Relaxed structures from a DFT study of dicobalt hexacarbonyl tert-butylacetylene adsorbed on bare Ir(111)

They can include metastable forms and reference structures, such as a clean host or a free molecule. Learned potentials proposed many of the starting structures, and made any amorphous part.

A slab (C12Co2H10Ir100O6), relaxed in r2SCAN+rVV10 with the first 50 atoms held:
130
Lattice="13.5546 0 0 -6.7773 11.7386 0 0 0 31" pbc="T T F"
Ir 0 1.565 5
Ir 2.711 1.565 5
Ir 5.422 1.565 5
Ir 8.133 1.565 5
Ir 10.844 1.565 5
Ir -1.355 3.913 5
Ir 1.355 3.913 5
Ir 4.066 3.913 5
Ir 6.777 3.913 5
Ir 9.488 3.913 5
Ir -2.711 6.261 5
Ir 0 6.261 5
Ir 2.711 6.261 5
Ir 5.422 6.261 5
Ir 8.133 6.261 5
Ir -4.066 8.608 5
Ir -1.355 8.608 5
Ir 1.355 8.608 5
Ir 4.066 8.608 5
Ir 6.777 8.608 5
Ir -5.422 10.956 5
Ir -2.711 10.956 5
Ir 0 10.956 5
Ir 2.711 10.956 5
Ir 5.422 10.956 5
Ir 1.355 0.783 7.213
Ir 4.066 0.783 7.213
Ir 6.777 0.783 7.213
Ir 9.488 0.783 7.213
Ir 12.199 0.783 7.213
Ir 0 3.13 7.213
Ir 2.711 3.13 7.213
Ir 5.422 3.13 7.213
Ir 8.133 3.13 7.213
Ir 10.844 3.13 7.213
Ir -1.355 5.478 7.213
Ir 1.355 5.478 7.213
Ir 4.066 5.478 7.213
Ir 6.777 5.478 7.213
Ir 9.488 5.478 7.213
Ir -2.711 7.826 7.213
Ir 0 7.826 7.213
Ir 2.711 7.826 7.213
Ir 5.422 7.826 7.213
Ir 8.133 7.826 7.213
Ir -4.066 10.174 7.213
Ir -1.355 10.174 7.213
Ir 1.355 10.174 7.213
Ir 4.066 10.174 7.213
Ir 6.777 10.174 7.213
Ir 2.712 -0.001 9.374
Ir 5.425 0.01 9.38
Ir 8.134 0.011 9.393
Ir 12.193 2.349 9.379
Ir 1.356 2.351 9.375
Ir 4.074 2.359 9.385
Ir 6.78 2.379 9.413
Ir 9.48 2.365 9.404
Ir -0.001 4.697 9.374
Ir 2.718 4.709 9.409
Ir 5.429 4.706 9.426
Ir 8.119 4.695 9.422
Ir 10.822 4.687 9.408
Ir -1.361 7.038 9.388
Ir 1.379 7.039 9.397
Ir 4.073 7.041 9.42
Ir 6.772 7.026 9.433
Ir 9.479 7.033 9.392
Ir -2.712 9.39 9.373
Ir 0.015 9.387 9.384
Ir 2.73 9.376 9.405
Ir 5.408 9.374 9.408
Ir 8.125 9.38 9.384
Ir 4.065 11.735 9.384
Ir 6.773 11.734 9.379
Ir 2.691 1.543 11.548
Ir 10.869 1.537 11.546
Ir -1.332 3.906 11.547
Ir 1.328 3.878 11.544
Ir -2.661 6.28 11.546
Ir -0.027 6.262 11.543
Ir 1.322 8.633 11.549
Ir -4.036 8.662 11.545
Ir 5.418 1.543 11.564
Ir 8.121 1.534 11.555
Ir 0.008 1.558 11.555
Ir 4.031 3.861 11.555
Ir -1.353 8.622 11.556
Ir 6.808 8.656 11.552
Ir -5.414 10.969 11.557
Ir -2.705 10.963 11.553
Ir -0.008 10.951 11.558
Ir 2.698 10.979 11.556
Ir 5.437 10.982 11.555
Ir 9.548 3.865 11.734
Ir 2.638 6.219 11.692
Ir 5.47 6.26 11.672
Ir 8.181 6.341 11.672
Ir 6.708 3.877 11.822
Ir 4.073 8.669 11.761
C 9.705 3.472 13.636
C 2.311 6.199 13.647
C 8.589 6.602 13.596
H 3.796 3.205 13.668
Co 8.191 4.74 13.72
C 5.769 5.854 13.651
Co 4.064 6.902 13.711
C 4.103 8.896 13.697
C 6.224 4.457 13.792
H 5.816 1.573 13.911
H 6.328 6.579 14.252
O 10.263 2.84 14.449
O 1.484 5.917 14.432
O 8.895 7.452 14.35
O 4.139 9.676 14.568
C 4.09 3.458 14.704
C 6.174 2.111 14.804
H 7.266 2.098 14.781
C 5.614 3.528 14.864
H 3.603 4.391 14.977
H 3.689 2.657 15.33
C 8.563 4.856 15.413
C 4.001 6.944 15.445
H 5.835 1.542 15.673
C 5.873 4.088 16.282
H 5.846 5.177 16.314
O 8.951 5 16.477
O 3.909 6.99 16.583
H 6.829 3.75 16.672
H 5.098 3.718 16.956

A slab (C12Co2H10Ir100O6), relaxed in r2SCAN+rVV10 with the first 50 atoms held:
130
Lattice="13.5546 0 0 -6.7773 11.7386 0 0 0 31" pbc="T T F"
Ir 0 1.565 5
Ir 2.711 1.565 5
Ir 5.422 1.565 5
Ir 8.133 1.565 5
Ir 10.844 1.565 5
Ir -1.355 3.913 5
Ir 1.355 3.913 5
Ir 4.066 3.913 5
Ir 6.777 3.913 5
Ir 9.488 3.913 5
Ir -2.711 6.261 5
Ir 0 6.261 5
Ir 2.711 6.261 5
Ir 5.422 6.261 5
Ir 8.133 6.261 5
Ir -4.066 8.608 5
Ir -1.355 8.608 5
Ir 1.355 8.608 5
Ir 4.066 8.608 5
Ir 6.777 8.608 5
Ir -5.422 10.956 5
Ir -2.711 10.956 5
Ir 0 10.956 5
Ir 2.711 10.956 5
Ir 5.422 10.956 5
Ir 1.355 0.783 7.213
Ir 4.066 0.783 7.213
Ir 6.777 0.783 7.213
Ir 9.488 0.783 7.213
Ir 12.199 0.783 7.213
Ir 0 3.13 7.213
Ir 2.711 3.13 7.213
Ir 5.422 3.13 7.213
Ir 8.133 3.13 7.213
Ir 10.844 3.13 7.213
Ir -1.355 5.478 7.213
Ir 1.355 5.478 7.213
Ir 4.066 5.478 7.213
Ir 6.777 5.478 7.213
Ir 9.488 5.478 7.213
Ir -2.711 7.826 7.213
Ir 0 7.826 7.213
Ir 2.711 7.826 7.213
Ir 5.422 7.826 7.213
Ir 8.133 7.826 7.213
Ir -4.066 10.174 7.213
Ir -1.355 10.174 7.213
Ir 1.355 10.174 7.213
Ir 4.066 10.174 7.213
Ir 6.777 10.174 7.213
Ir 2.707 -0.001 9.377
Ir 9.487 2.349 9.38
Ir -1.35 2.357 9.384
Ir 1.359 2.369 9.4
Ir 4.062 2.363 9.383
Ir 6.774 2.359 9.387
Ir -2.7 4.7 9.384
Ir 0.012 4.702 9.413
Ir 2.711 4.71 9.415
Ir 5.414 4.719 9.417
Ir 8.129 4.702 9.38
Ir -1.333 7.03 9.416
Ir 1.367 7.032 9.423
Ir 4.074 7.042 9.44
Ir 6.759 7.045 9.413
Ir 9.481 7.043 9.392
Ir -2.711 9.382 9.381
Ir 0.011 9.378 9.386
Ir 2.721 9.376 9.407
Ir 5.423 9.38 9.399
Ir 8.113 9.378 9.404
Ir -1.355 11.737 9.37
Ir 1.359 11.737 9.38
Ir 4.07 11.732 9.382
Ir 6.776 11.736 9.376
Ir -0.016 1.543 11.548
Ir 2.718 1.528 11.545
Ir 5.426 1.537 11.546
Ir -4.031 8.617 11.545
Ir 2.681 11.001 11.544
Ir 5.435 11.006 11.543
Ir 8.128 1.571 11.556
Ir 10.834 1.568 11.556
Ir -1.401 3.892 11.555
Ir 4.087 3.856 11.551
Ir 6.788 3.905 11.563
Ir 9.485 3.905 11.554
Ir 8.145 6.23 11.553
Ir -2.744 6.252 11.558
Ir -1.368 8.639 11.553
Ir 1.331 8.653 11.554
Ir -5.409 10.975 11.551
Ir -2.706 10.958 11.552
Ir -0.01 10.969 11.556
Ir 1.343 3.838 11.7
Ir 2.708 6.288 11.696
Ir 6.839 8.626 11.733
Ir 4.031 8.687 11.675
Ir 5.393 6.188 11.821
Ir -0.053 6.292 11.774
C 7.249 8.641 13.64
C 4.011 9.157 13.602
H 4.472 3.325 13.662
C 1.181 3.549 13.654
Co 1.459 5.419 13.735
C -0.266 6.42 13.705
C 3.218 6.365 13.665
Co 5.425 7.885 13.732
C 4.652 6.051 13.793
H 6.916 4.203 13.885
H 2.87 7.209 14.271
O 1.008 2.693 14.44
O 8.065 8.868 14.448
O 3.422 9.834 14.363
O -0.935 6.826 14.573
C 4.425 3.702 14.702
H 7.224 5.726 14.735
C 6.651 4.797 14.777
C 5.149 5.044 14.855
H 3.38 3.761 14.995
H 4.918 2.942 15.314
C 5.506 8.261 15.429
C 1.39 5.379 15.472
H 6.98 4.221 15.646
C 4.821 5.548 16.28
H 3.869 6.076 16.329
O 5.568 8.667 16.495
O 1.309 5.325 16.61
H 5.603 6.2 16.66
H 4.759 4.691 16.953

A slab (Ir100), relaxed in r2SCAN+rVV10 with the first 50 atoms held:
100
Lattice="13.5546 0 0 -6.7773 11.7386 0 0 0 24" pbc="T T F"
Ir 0 1.565 5
Ir 2.711 1.565 5
Ir 5.422 1.565 5
Ir 8.133 1.565 5
Ir 10.844 1.565 5
Ir -1.355 3.913 5
Ir 1.355 3.913 5
Ir 4.066 3.913 5
Ir 6.777 3.913 5
Ir 9.488 3.913 5
Ir -2.711 6.261 5
Ir 0 6.261 5
Ir 2.711 6.261 5
Ir 5.422 6.261 5
Ir 8.133 6.261 5
Ir -4.066 8.608 5
Ir -1.355 8.608 5
Ir 1.355 8.608 5
Ir 4.066 8.608 5
Ir 6.777 8.608 5
Ir -5.422 10.956 5
Ir -2.711 10.956 5
Ir 0 10.956 5
Ir 2.711 10.956 5
Ir 5.422 10.956 5
Ir 1.355 0.783 7.213
Ir 4.066 0.783 7.213
Ir 6.777 0.783 7.213
Ir 9.488 0.783 7.213
Ir 12.199 0.783 7.213
Ir 0 3.13 7.213
Ir 2.711 3.13 7.213
Ir 5.422 3.13 7.213
Ir 8.133 3.13 7.213
Ir 10.844 3.13 7.213
Ir -1.355 5.478 7.213
Ir 1.355 5.478 7.213
Ir 4.066 5.478 7.213
Ir 6.777 5.478 7.213
Ir 9.488 5.478 7.213
Ir -2.711 7.826 7.213
Ir 0 7.826 7.213
Ir 2.711 7.826 7.213
Ir 5.422 7.826 7.213
Ir 8.133 7.826 7.213
Ir -4.066 10.174 7.213
Ir -1.355 10.174 7.213
Ir 1.355 10.174 7.213
Ir 4.066 10.174 7.213
Ir 6.777 10.174 7.213
Ir -0.001 0.001 9.394
Ir 2.71 0.001 9.394
Ir 5.421 0.001 9.394
Ir 8.132 0.001 9.394
Ir 10.842 0.001 9.394
Ir -1.356 2.348 9.394
Ir 1.354 2.349 9.394
Ir 4.065 2.348 9.394
Ir 6.776 2.348 9.394
Ir 9.487 2.348 9.394
Ir -2.712 4.696 9.393
Ir -0.001 4.696 9.394
Ir 2.71 4.696 9.393
Ir 5.421 4.696 9.393
Ir 8.132 4.696 9.393
Ir -4.067 7.044 9.393
Ir -1.357 7.044 9.394
Ir 1.354 7.044 9.393
Ir 4.065 7.044 9.393
Ir 6.776 7.044 9.393
Ir -5.423 9.392 9.393
Ir -2.712 9.392 9.394
Ir -0.001 9.392 9.394
Ir 2.71 9.392 9.393
Ir 5.421 9.392 9.393
Ir 0.002 1.564 11.568
Ir 2.713 1.564 11.568
Ir 5.424 1.564 11.568
Ir 8.135 1.564 11.568
Ir 10.846 1.564 11.568
Ir -1.354 3.912 11.568
Ir 1.357 3.912 11.568
Ir 4.068 3.912 11.568
Ir 6.779 3.912 11.567
Ir 9.49 3.912 11.568
Ir -2.709 6.259 11.568
Ir 0.002 6.259 11.568
Ir 2.713 6.259 11.568
Ir 5.424 6.259 11.567
Ir 8.134 6.259 11.567
Ir -4.064 8.607 11.568
Ir -1.354 8.607 11.568
Ir 1.357 8.607 11.568
Ir 4.068 8.607 11.567
Ir 6.779 8.607 11.568
Ir -5.42 10.955 11.568
Ir -2.709 10.955 11.568
Ir 0.002 10.955 11.568
Ir 2.713 10.955 11.568
Ir 5.424 10.955 11.568

The free adsorbate (C12Co2H10O6), relaxed in r2SCAN+rVV10:
30
C12Co2H10O6
C 0.253 -2.588 -0.176
C -0.264 -1.373 0.598
C -1.793 -1.308 0.486
C 0.137 -1.51 2.077
C 0.324 -0.105 0.081
C -0.089 1.098 -0.2
Co 2.036 0.548 -0.603
C 2.728 0.64 1.007
O 3.263 0.604 2.021
C 3.161 1.654 -1.385
O 3.885 2.386 -1.883
C 2.28 -0.785 -1.738
O 2.584 -1.643 -2.435
Co -1.439 2.37 -0.609
C -1.627 1.529 -2.142
O -1.839 0.897 -3.069
C -1.969 2.277 1.064
O -2.372 2.116 2.121
C -2.359 3.81 -1.038
O -2.944 4.748 -1.322
H -0.207 -3.495 0.221
H 1.334 -2.685 -0.077
H 0.008 -2.518 -1.237
H -2.105 -1.189 -0.553
H -2.229 -2.232 0.871
H -2.196 -0.476 1.064
H 1.221 -1.568 2.183
H -0.221 -0.66 2.659
H -0.297 -2.423 2.489
H 0.737 1.879 -0.475

A slab (C12Co2H10Ir100O6), relaxed in rev-vdW-DF2 with the first 50 atoms held:
130
Lattice="13.6427 0 0 -6.8213 11.8149 0 0 0 31.2015" pbc="T T F"
Ir 0 1.575 5.032
Ir 2.729 1.575 5.032
Ir 5.457 1.575 5.032
Ir 8.186 1.575 5.032
Ir 10.914 1.575 5.032
Ir -1.364 3.938 5.032
Ir 1.364 3.938 5.032
Ir 4.092 3.938 5.032
Ir 6.821 3.938 5.032
Ir 9.55 3.938 5.032
Ir -2.729 6.302 5.032
Ir 0 6.302 5.032
Ir 2.729 6.302 5.032
Ir 5.457 6.302 5.032
Ir 8.186 6.302 5.032
Ir -4.092 8.664 5.032
Ir -1.364 8.664 5.032
Ir 1.364 8.664 5.032
Ir 4.092 8.664 5.032
Ir 6.821 8.664 5.032
Ir -5.457 11.027 5.032
Ir -2.729 11.027 5.032
Ir 0 11.027 5.032
Ir 2.729 11.027 5.032
Ir 5.457 11.027 5.032
Ir 1.364 0.788 7.26
Ir 4.092 0.788 7.26
Ir 6.821 0.788 7.26
Ir 9.55 0.788 7.26
Ir 12.278 0.788 7.26
Ir 0 3.15 7.26
Ir 2.729 3.15 7.26
Ir 5.457 3.15 7.26
Ir 8.186 3.15 7.26
Ir 10.914 3.15 7.26
Ir -1.364 5.514 7.26
Ir 1.364 5.514 7.26
Ir 4.092 5.514 7.26
Ir 6.821 5.514 7.26
Ir 9.55 5.514 7.26
Ir -2.729 7.877 7.26
Ir 0 7.877 7.26
Ir 2.729 7.877 7.26
Ir 5.457 7.877 7.26
Ir 8.186 7.877 7.26
Ir -4.092 10.24 7.26
Ir -1.364 10.24 7.26
Ir 1.364 10.24 7.26
Ir 4.092 10.24 7.26
Ir 6.821 10.24 7.26
Ir 2.73 -0.001 9.435
Ir 5.461 0.01 9.44
Ir 1.364 2.366 9.435
Ir 4.1 2.373 9.444
Ir 12.272 2.365 9.439
Ir -0.002 4.727 9.435
Ir -1.37 7.084 9.446
Ir 0.014 9.448 9.443
Ir 8.178 9.442 9.443
Ir -2.729 9.451 9.433
Ir 4.091 11.812 9.443
Ir 6.817 11.81 9.44
Ir 8.187 0.01 9.452
Ir 6.824 2.395 9.475
Ir 9.542 2.381 9.465
Ir 2.735 4.741 9.471
Ir 5.465 4.736 9.49
Ir 8.172 4.726 9.487
Ir 10.891 4.717 9.47
Ir 1.388 7.084 9.459
Ir 4.099 7.086 9.484
Ir 6.817 7.071 9.497
Ir 9.539 7.079 9.454
Ir 2.748 9.437 9.467
Ir 5.443 9.435 9.469
Ir 8.174 1.545 11.629
Ir 10.939 1.547 11.62
Ir 0.006 1.569 11.63
Ir 2.708 1.554 11.623
Ir 5.451 1.553 11.638
Ir -1.342 3.931 11.623
Ir 1.335 3.903 11.62
Ir 4.054 3.887 11.629
Ir -2.679 6.321 11.622
Ir -0.029 6.303 11.617
Ir -4.062 8.721 11.618
Ir -1.363 8.678 11.63
Ir 1.329 8.691 11.625
Ir 6.851 8.714 11.627
Ir -5.45 11.041 11.632
Ir -2.724 11.035 11.627
Ir -0.009 11.023 11.632
Ir 2.715 11.05 11.63
Ir 5.472 11.054 11.629
Ir 5.509 6.298 11.749
Ir 8.235 6.387 11.748
Ir 9.609 3.891 11.803
Ir 2.654 6.259 11.769
Ir 4.099 8.725 11.829
Ir 6.75 3.898 11.898
C 9.739 3.494 13.725
C 5.822 5.876 13.729
C 2.324 6.261 13.736
C 8.646 6.662 13.678
H 3.814 3.25 13.767
Co 8.242 4.78 13.805
Co 4.098 6.949 13.798
C 4.118 8.94 13.787
C 6.258 4.472 13.874
H 5.837 1.591 13.972
H 6.372 6.605 14.346
O 8.945 7.513 14.444
O 10.296 2.847 14.538
O 1.491 5.994 14.532
O 4.143 9.733 14.656
C 4.122 3.49 14.811
C 6.199 2.117 14.881
H 7.299 2.09 14.863
C 5.653 3.543 14.955
H 3.643 4.432 15.097
H 3.715 2.682 15.439
C 8.622 4.907 15.509
C 4.05 6.984 15.546
H 5.846 1.535 15.746
C 5.935 4.09 16.379
H 5.904 5.186 16.427
O 9.021 5.06 16.578
O 3.971 7.033 16.694
H 6.905 3.746 16.752
H 5.168 3.705 17.067

A slab (C12Co2H10Ir100O6), relaxed in vdW-DF2 with the first 50 atoms held:
130
Lattice="14.0913 0 0 -7.0457 12.2034 0 0 0 32.2276" pbc="T T F"
Ir 0 1.627 5.198
Ir 2.818 1.627 5.198
Ir 5.637 1.627 5.198
Ir 8.455 1.627 5.198
Ir 11.273 1.627 5.198
Ir -1.409 4.068 5.198
Ir 1.409 4.068 5.198
Ir 4.227 4.068 5.198
Ir 7.045 4.068 5.198
Ir 9.864 4.068 5.198
Ir -2.818 6.509 5.198
Ir 0 6.509 5.198
Ir 2.818 6.509 5.198
Ir 5.637 6.509 5.198
Ir 8.455 6.509 5.198
Ir -4.227 8.949 5.198
Ir -1.409 8.949 5.198
Ir 1.409 8.949 5.198
Ir 4.227 8.949 5.198
Ir 7.045 8.949 5.198
Ir -5.637 11.39 5.198
Ir -2.818 11.39 5.198
Ir 0 11.39 5.198
Ir 2.818 11.39 5.198
Ir 5.637 11.39 5.198
Ir 1.409 0.814 7.499
Ir 4.227 0.814 7.499
Ir 7.045 0.814 7.499
Ir 9.864 0.814 7.499
Ir 12.682 0.814 7.499
Ir 0 3.254 7.499
Ir 2.818 3.254 7.499
Ir 5.637 3.254 7.499
Ir 8.455 3.254 7.499
Ir 11.273 3.254 7.499
Ir -1.409 5.695 7.499
Ir 1.409 5.695 7.499
Ir 4.227 5.695 7.499
Ir 7.045 5.695 7.499
Ir 9.864 5.695 7.499
Ir -2.818 8.136 7.499
Ir 0 8.136 7.499
Ir 2.818 8.136 7.499
Ir 5.637 8.136 7.499
Ir 8.455 8.136 7.499
Ir -4.227 10.577 7.499
Ir -1.409 10.577 7.499
Ir 1.409 10.577 7.499
Ir 4.227 10.577 7.499
Ir 7.045 10.577 7.499
Ir 2.817 0 9.734
Ir 5.639 0.012 9.74
Ir 1.408 2.446 9.733
Ir 12.67 2.445 9.737
Ir 4.235 2.458 9.741
Ir -0.002 4.886 9.734
Ir -1.418 7.317 9.746
Ir 8.44 9.746 9.745
Ir -2.822 9.762 9.733
Ir 0.016 9.76 9.747
Ir 4.222 12.197 9.744
Ir 7.038 12.197 9.737
Ir 8.452 0.014 9.752
Ir 7.048 2.487 9.779
Ir 9.847 2.47 9.776
Ir 2.831 4.909 9.779
Ir 5.642 4.899 9.791
Ir 8.437 4.886 9.796
Ir 11.238 4.873 9.776
Ir 1.446 7.318 9.774
Ir 4.238 7.343 9.838
Ir 7.031 7.292 9.825
Ir 9.844 7.307 9.766
Ir 2.837 9.744 9.767
Ir 5.623 9.741 9.771
Ir 0.005 1.617 12.004
Ir 2.794 1.603 11.997
Ir 5.629 1.608 12.011
Ir 8.434 1.6 12.006
Ir 11.302 1.593 11.988
Ir 1.376 4.014 11.987
Ir 4.192 4.005 11.989
Ir -1.382 4.065 11.993
Ir -2.763 6.524 11.993
Ir -0.038 6.52 11.992
Ir -4.192 9.02 11.988
Ir -1.41 8.965 12.007
Ir 1.368 8.971 12.009
Ir 7.068 8.998 12.009
Ir -5.63 11.403 12.007
Ir -2.812 11.405 12.005
Ir -0.017 11.386 12.01
Ir 2.785 11.428 12
Ir 5.666 11.427 11.998
Ir 2.71 6.46 12.188
Ir 5.704 6.479 12.193
Ir 8.516 6.614 12.173
Ir 9.932 4.003 12.251
Ir 6.945 3.989 12.429
Ir 4.23 9.028 12.39
C 8.866 6.9 14.149
C 10.133 3.656 14.183
C 5.976 5.973 14.248
C 2.442 6.174 14.213
C 4.22 9.599 14.177
Co 8.534 4.97 14.34
Co 4.199 6.876 14.308
H 4.172 3.014 14.416
C 6.479 4.595 14.414
H 6.43 1.687 14.716
H 6.508 6.722 14.84
O 9.115 7.772 14.911
O 10.697 3.053 15.023
O 1.615 5.767 14.957
O 4.22 10.1 15.227
C 4.423 3.401 15.406
C 6.672 2.29 15.595
H 7.758 2.397 15.645
C 5.952 3.662 15.563
H 3.839 4.302 15.586
H 4.116 2.648 16.137
C 8.958 5.111 16.079
C 4.118 7.189 16.067
H 6.348 1.734 16.478
H 5.962 5.415 16.938
C 6.135 4.34 16.964
O 9.371 5.264 17.142
O 4.028 7.398 17.198
H 7.125 4.159 17.371
H 5.416 3.907 17.662
